Simulation summary

Compound, Space group, System, Theory, Remark, Result
tetragonal In₂TiZn, P4/mmm, "Cu incorporated on the Zn sublattice (Cu_Zn), 1 in 8", hybrid DFT (HSE06), -, density of states within about 0.4 eV of the Fermi level 0.277 states/eV per atom
HfZr2Co9, R-3m, -, DFT (PBEsol), -, density of states within about 0.4 eV of the Fermi level 1.496 states/eV per atom
trigonal Ba₂Sr₇, P-3m1, "neutral Ba self-interstitial (Baᵢ), 36-atom cell", optPBE-vdW, -, density of states within about 0.4 eV of the Fermi level 1.441 states/eV per atom
trigonal MoNbSi, P31m, -, BEEF-vdW, -, density of states within about 0.4 eV of the Fermi level 0.440 states/eV per atom
tetragonal Ba₄BiSe₂, I4₁/amd, "neutral Se-site vacancy (V_Se), 28-atom cell", hybrid DFT (HSE06), "doubtful: the average over energy may be far from the value at the Fermi level itself, and can even change the other way", density of states within about 0.4 eV of the Fermi level 0.649 states/eV per atom
hexagonal W₂Zr, P6₃/mmc, -, DFT (r2SCAN), -, density of states within about 0.4 eV of the Fermi level 0.531 states/eV per atom; shear modulus (Hill average) 87.89 GPa; Young's modulus (Hill average) 232.8 GPa; elastic constant C11 358.0 GPa; elastic constant C12 154.8 GPa; elastic constant C13 155.4 GPa
Ti2Nb3CN4, P-6m2, "neutral Nb vacancy (site 2 of 2), 40-atom cell", DFT (r2SCAN), -, density of states within about 0.4 eV of the Fermi level 0.422 states/eV per atom
monoclinic Au₃Sb₂Sn₂, C2/m, -, DFT (r2SCAN), -, density of states within about 0.4 eV of the Fermi level 0.403 states/eV per atom
In2PSb, P3m1, "Sn substituting for P, 1 in 9", HSEsol, -, density of states within about 0.4 eV of the Fermi level 0.146 states/eV per atom
rhombohedral AlGa₈Ni₆, R-3, "Ge incorporated on the Ga sublattice (Ge_Ga) (6-fold site), 1 in 16", r2SCAN+rVV10, -, density of states within about 0.4 eV of the Fermi level 0.260 states/eV per atom
Cu3Si, C2/m, "neutral Si vacancy, 32-atom cell", DFT (r2SCAN), -, density of states within about 0.4 eV of the Fermi level 0.278 states/eV per atom
tetragonal AgPd₆Pt, P4/mmm, "neutral Pd-site vacancy (V_Pd) (next to 2 Ag, 8 Pd and 2 Pt), 32-atom cell", DFT (PBEsol), -, density of states within about 0.4 eV of the Fermi level 1.476 states/eV per atom
tetragonal AlIr₂TiY, I-4m2, "neutral Ir-site vacancy (V_Ir), 25-atom cell", hybrid DFT (HSE06), -, density of states within about 0.4 eV of the Fermi level 0.570 states/eV per atom
triclinic Ga₂Mg₅Rh₄, P-1, "neutral Ga-site vacancy (V_Ga), 33-atom cell", DFT (PBEsol), -, density of states within about 0.4 eV of the Fermi level 0.334 states/eV per atom
LaRu2GeP, I4mm, -, r2SCAN-L, -, density of states within about 0.4 eV of the Fermi level 0.418 states/eV per atom
triclinic AlSr₃Zn₃, P-1, "neutral Sr-site vacancy (V_Sr) (15-fold site), 28-atom cell", OFR2, -, density of states within about 0.4 eV of the Fermi level 0.678 states/eV per atom
orthorhombic B₄MoV₂, Immm, "C incorporated on the B sublattice (C_B) (9-fold site), 1 in 20", hybrid DFT (HSE06), -, density of states within about 0.4 eV of the Fermi level 0.309 states/eV per atom
ZnCu4NiSe8, R3m, -, DFT (PBEsol), -, density of states within about 0.4 eV of the Fermi level 0.727 states/eV per atom; energy of mixing from Zn5NiSe8 and Cu5NiSe8 in the F-43m structure 3.823 meV/atom
hexagonal pentatitanium trisilicide, P6₃/mcm, -, r2SCAN+SOC, -, density of states within about 0.4 eV of the Fermi level 0.639 states/eV per atom
monoclinic Nb₁₁PdSe₁₆, Pm, -, hybrid DFT (HSE06), -, density of states within about 0.4 eV of the Fermi level 0.278 states/eV per atom
tetragonal Ag₅Sc, P4/mmm, "Au incorporated on the Ag sublattice (Au_Ag) (next to 10 Ag), 1 in 20", r2SCAN+SOC, -, density of states within about 0.4 eV of the Fermi level 0.414 states/eV per atom
tetragonal dizirconium silicide, I4/mcm, "Na incorporated on the Si sublattice (Na_Si), 6.25% Na", MS-PBEl, -, density of states within about 0.4 eV of the Fermi level 0.603 states/eV per atom
tetragonal Te₂V₃, I4/mmm, "S incorporated on the Te sublattice (S_Te), 1 in 10", rev-vdW-DF2, -, density of states within about 0.4 eV of the Fermi level 0.748 states/eV per atom
tetragonal CaGeN, P4/nmm, -, DFT-LDA, -, density of states within about 0.4 eV of the Fermi level 0.176 states/eV per atom